Computed values

| compound | space group | method | remark | calculated lowest direct bandgap [eV] |
|---|---|---|---|---|
| SrCd2O3 | Immm | PBEsol+U | doubtful: the gap is so narrow that the bands may be crossed or inverted | 0.588 |